According to rev-vdW-DF2, ZrTiSi [P-62m] has a N(E) within ~0.2 eV of EF of 0.709 states/eV per atom.